First-principles data

[Boltzmann equation in r²SCAN+U] zeta-V2O5 (C2/m), temperature: 300: smallest principal value of the r2SCAN+U lattice thermal conductivity tensor at 300 K = 2.61 W/mK, κ_lat anisotropy (most conductive over least conductive direction) at T = 300 K calculated with r2SCAN+U = 3.2, average frequency-normalised phonon broadening at 300 K at the r2SCAN+U level = 2.6 %, relative contribution of phonon coherences to the lattice thermal conductivity at 300 K (BTE, r2SCAN+U) = 10.07 %